DFT results

Within HSE06, a substitutional Cr impurity at the La site in La₄SiO₈ [#62] (4c (0.01, 0.25, 0.01)) is found to have a transition level ε(−1/0) measured from the VBM of 3.00 eV, a transition level ε(−1/0) measured down from the CBM of 2.70 eV, a transition level ε(−2/−1) measured from the VBM of 5.35 eV, a transition level ε(−2/−1) measured down from the CBM of 0.35 eV, a transition level ε(−3/−2) measured from the VBM of 5.60 eV and a transition level ε(−3/−2) measured down from the CBM of 0.10 eV.
Zr on Sc's site in Sc(TeO3)F [Pnna] (site 4c at 0.25 0 0.18) was studied in DD-RSH-CAM, where its transition level ε(−1/+1) measured from the VBM equals 4.57 eV and its transition level ε(−1/+1) measured down from the CBM equals 1.37 eV.
Within r2SCAN+rVV10, the (111) face of Ba₃MgO [#221] (top layer half a layer of O, then Ba₃Mg) is found to have a surface energy of 0.6 J m-2.
Within r2SCAN with HSE06 band edges, an O self-interstitial in Ga₂GeO₅ [#63] is found to have a transition level ε(−2/0) measured from the VBM of 2.39 eV and a transition level ε(−2/0) measured down from the CBM of 2.16 eV.
Within r2SCAN+U, Ba₅Co₅O₁₄ [#5] is found to have a magnetic moment of 0.4 μB/atom.
Within HSE06, a complex of a substitutional S impurity at the N site and H at an interstitial site in zinc blende BN (remark: S_N–H_i(+2) is lower with its parts further apart) is found to have a μ_spin(q = +2) of 0 μ_B.
The (001) face of ThAu [#63] (top layer ThAu, then ThAu) was studied in r²SCAN, where its shift of the outer Th atoms toward the vacuum, relative to the slab midplane equals -0.10 Å and its shift of the outer Au atoms toward the vacuum, relative to the slab midplane equals -0.10 Å.
Within r2SCAN with HSE06 band edges, an O-on-Cl antisite in antiperovskite Na₃OCl is found to have an emission FWHM at room temperature for electron capture in charge state 0 of 0.66 eV.
The (111̄) face of AgSn₂Sb₃ [#9] (top layer half a layer of AgSn, then 2 Sb) was studied in r2SCAN+rVV10, where its vacuum work function equals 4.7 eV.
Within r2SCAN+rVV10, a neutral vacancy on the Mn sublattice in Ba₂MnTe₃ [#62] (manganese chemical potential at its upper limit) is found to have a formation enthalpy of 2.5 eV.
A disordered solid solution of Ca₄Bi₁.₄₆₇Sb₀.₅₃₃O [#139] was studied in HSE06, where its energy gap E_g from the VBM to the CB valley at k ≈ (0, 0, 0.48) equals 1.61 eV.
Within r2SCAN with HSE06 band edges, a substitutional La impurity at the Ca site in SrCaZnP₂ [#36] (under the most favorable growth conditions for the defect) is found to have an E_f(q = +1, E_F = E_VBM) of -0.30 eV and an E_f(q = 0, E_F = E_VBM) of 0.68 eV.
A substitutional Fe impurity at the Sn site in MgBeSn₂P₄ [#82] (2b position, fractional coordinates 0, 0, 0.5) was studied in r2SCAN with HSE06 band edges, where its emission FWHM at room temperature for electron capture in charge state 0 equals 0.25 eV.
Within r²SCAN, the (112) face of kesterite Ag₂ZnGeS₄ (top layer S, then 2 S and, on the other side, top layer S, then Ag₂ZnGe) is found to have a surface energy averaged over both terminations of 0.53 J m-2, an E_SS − E_V (filled surface states) of 0.32 eV and an average of the principal surface stresses (mean of both faces, tension positive) of 0.0 N/m.
The (110) face of TbPdGa₂ [#63] (top layer 2 Ga, then Pd) was studied in r²SCAN, where its direction-averaged surface stress (tensile positive) equals 0.3 N/m.
Within r²SCAN, the (112) face of Fe₂CoAl [#71] (top layer Fe₂CoAl, then Fe₂CoAl) is found to have a magnetization integrated within the sphere around each topmost Fe atom of 2.87 μ_B and a magnetization integrated within the sphere around each topmost Co atom of 1.67 μ_B.
A Te-on-Cd antisite in ordered Mg₀.₅Cd₀.₅Te [#156] was studied in r2SCAN+rVV10 with HSE06 band edges, where its transition level ε(−2/−1) measured from the VBM equals 1.58 eV and its transition level ε(−2/−1) measured down from the CBM equals 0.64 eV.
Within r2SCAN with HSE06 band edges, a vacancy on the Rb sublattice in RbAlSiO₄ [#33] (under the most favorable growth conditions for the defect) (remark: further charges may be stable) is found to have a formation energy for E_F in the middle of the band gap of 0.37 eV.
The (101) face of Ba₂GeSb₄S₁₀ [#135] (top layer S, then half a layer of Ba, half a layer of S, half a layer of Ba, SbS, Sb and SbS) was studied in r2SCAN+rVV10, where its surface energy equals 0.5 J m-2.
A complex of a substitutional Hf impurity at the La site and a substitutional Si impurity at the La site in hexagonal La₂O₃ was studied in HSE06 (remark: the host may rearrange around Hf_La–Si_La(0); Hf_La–Si_La(-2) has rearranged away from the named sites; the host may rearrange around Hf_La–Si_La(-2)), where its transition level ε(−2/0) measured from the VBM equals 4.84 eV and its transition level ε(−2/0) measured down from the CBM equals 0.46 eV.
A vacancy on the Hf sublattice in HfSiO₄ [#141] was studied in r²SCAN (remark: v_Hf(-4) may not be converged), where its transition level ε(−4/−2) measured from the VBM equals 1.22 eV.
Within r2SCAN+rVV10, InSn₂SbSe₅ [#36] is found to have a nearest-neighbour In–Se distance of 2.54 Å, a nearest-neighbour Sb–Se distance of 2.72 Å and a nearest-neighbour Sn–Se distance of 2.81 Å.
Within HSE06, a complex of a substitutional C impurity at the O site and a substitutional In impurity at the Ga site in monoclinic Ga₂O₃ is found to have an E_bind (E_F at midgap, > 0 is attractive) of -0.46 eV, an E_bind (E_F at the CBM, > 0 is attractive) of -0.04 eV and an E_bind (neutral pair from neutral constituents, > 0 is attractive) of -0.18 eV.
The (211) face of oxide argyrodite Li₆O(PO₄)Br (top layer Br (out of O₂PBr), then Li, O and 2 Li and, on the other side, top layer Li₂O₂, then O₂P (out of O₂PBr) and Li) was studied in r²SCAN, where its surface energy averaged over both terminations equals 0.75 J m-2, its E_SS − E_V (filled surface states) equals 0.72 eV, its energy separation of unfilled surface states below the conduction-band bottom equals 1.40 eV and its average of the principal surface stresses (mean of both faces, tension positive) equals 0.2 N/m.